* Nb₂O₅(100) [C2/c]/SrSb₂O₆(101̄1) [P3̄1m]: r²SCAN+rVV10 with HSE06 band edges valence band discontinuity ΔEv (positive if higher in Nb₂O₅) 0.432 eV, conduction band discontinuity ΔEc (positive if higher in Nb₂O₅) -0.316 eV